- reaction Ru(cod)(CO)3* + O* → Ru(cyclo[CCH2CH2CHCHCH2CH2CH])(CO)3* + OH* on Ru(0001) precovered with 7.5 O per nm², 1.59 nm² cell, cod: 1,5-cyclooctadiene: harmonic transition-state theory on rev-vdW-DF2 (remark: this method missed its lab check on clean surfaces' barriers; a ligand is bound by another atom than usual; may be too fast, as any rise to the separated fragments isn't counted) lg(kf/s⁻¹) at 200 °C, site-normalised, unit coverages -4.5, lg(kf/s⁻¹) at 300 °C, site-normalised, unit coverages -1.4, lg(kf/s⁻¹) at 400 °C, site-normalised, unit coverages 0.8
- (CH3)3CNH2* dissociation to CH3C(CH2)(CH3)NH2* + H* on C6H6/Mo(110) with 1.7 C6H6 species/nm², surface cell area 1.75 nm²: harmonic transition-state theory on r2SCAN+rVV10//rev-vdW-DF2 (remark: the same calculation in rev-vdW-DF2 missed its lab check on clean surfaces' barriers; may be too fast, as any rise to the separated fragments isn't counted) log10 of the rate constant of the forward reaction in s⁻¹ at 200 °C 7.7, log10 of the rate constant of the forward reaction in s⁻¹ at 300 °C 8.5, log10 of the rate constant of the forward reaction in s⁻¹ at 400 °C 9.1
- the reaction cyclo[CCH2CH2CHCHCHCH2CH]* + O* → cyclo[CCH2CH2CCHCH2CHCH]* + OH* on Ir(100): harmonic transition-state theory on optB88-vdW//rev-vdW-DF2 (remark: the same calculation in rev-vdW-DF2 missed its lab check on barriers) lg(kf/s⁻¹) at 200 °C, site-normalised, unit coverages 4.8, lg(kf/s⁻¹) at 300 °C, site-normalised, unit coverages 6.1, lg(kf/s⁻¹) at 400 °C, site-normalised, unit coverages 7.1, log10 of the reverse reaction rate per site in s⁻¹ at unit coverages and 300 °C 4.3
- reaction Rh(acac)3* + O* → Rh(CH3C(O)CHC(CH2)O)(acac)2* + OH* on Rh(211) precovered with 5.6 O per nm², 1.78 nm² cell, acac: acetylacetonate: harmonic transition-state theory on optB88-vdW//rev-vdW-DF2 (remark: the same calculation in rev-vdW-DF2 missed its lab check on clean surfaces' barriers; the layer rearranges into a higher form than its reference, and a lower one may exist; may be too fast, as any rise to the separated fragments isn't counted) lg(kf/s⁻¹) at 200 °C, site-normalised, unit coverages 0.7, lg(kf/s⁻¹) at 300 °C, site-normalised, unit coverages 2.6, lg(kf/s⁻¹) at 400 °C, site-normalised, unit coverages 4.1
- reaction Mo((CH3)3CN)2* → Mo(CH3C(CH2)(CH3)N)((CH3)3CN)* + H* on Mo/Si-terminated tetragonal MoSi2(110): harmonic transition-state theory on r2SCAN+rVV10//rev-vdW-DF2 (remark: the same calculation in rev-vdW-DF2 missed its lab check on barriers) log10 of the rate constant of the forward reaction in s⁻¹ at 200 °C -3.1, log10 of the rate constant of the forward reaction in s⁻¹ at 300 °C -0.4, log10 of the rate constant of the forward reaction in s⁻¹ at 400 °C 1.5, log10 of the reverse reaction rate per site in s⁻¹ at unit coverages and 300 °C 2.1
- the reaction SiClI* → SiI* + Cl* on Co/Si-terminated CoSi2(110): harmonic transition-state theory on optB88-vdW//rev-vdW-DF2 (remark: the same calculation in rev-vdW-DF2 missed its lab check on barriers; the barrier may be too low, as DFT didn't follow the whole path) log10 of the rate constant of the forward reaction in s⁻¹ at 200 °C 8.0, log10 of the rate constant of the forward reaction in s⁻¹ at 300 °C 8.8, log10 of the rate constant of the forward reaction in s⁻¹ at 400 °C 9.4, log10 of the reverse reaction rate per site in s⁻¹ at unit coverages and 300 °C 7.6
- reaction Cu(hfac)2* → Cu(CF3C(O)CC(CF3)O)(hfac)* + H* on Al/Cu-terminated θ-CuAl2(101), hfac: hexafluoroacetylacetonate: harmonic transition-state theory on RPBE//rev-vdW-DF2 (remark: a bond is so stretched that an adsorbate may be little more than its pieces; the surface itself rearranges; the barrier may be far too high, as the path may not begin at the reactant's lowest pose; it probably has a faster way to split) log10 of the rate constant of the forward reaction in s⁻¹ at 200 °C -2.9, log10 of the rate constant of the forward reaction in s⁻¹ at 300 °C -0.2, log10 of the rate constant of the forward reaction in s⁻¹ at 400 °C 1.8
- the reaction CO* → C* + O* on Al-terminated D023-ZrAl3(110): harmonic transition-state theory on optB88-vdW//rev-vdW-DF2 (remark: the same calculation in rev-vdW-DF2 missed its lab check on barriers; no saddle was found on the path) log10 of the rate constant of the forward reaction in s⁻¹ at 200 °C 9.1, log10 of the rate constant of the forward reaction in s⁻¹ at 300 °C 9.6, log10 of the rate constant of the forward reaction in s⁻¹ at 400 °C 10.0, log10 of the reverse reaction rate per site in s⁻¹ at unit coverages and 300 °C -4.9, common logarithm of the reaction probability per molecule striking the surface from the gas at 300 °C 0.0